grain boundary diffusion of W in bcc Mo along the Σ3(112)[1-10] symmetric tilt boundary was studied in RPBE (remark: the same calculation in r2SCAN missed its lab check), where its energy of the substitutional W above the most stable state of W there equals 0.00 eV and its energy of the pair of substitutional W and a vacancy on Mo sites above the most stable state of W there equals 2.46 eV.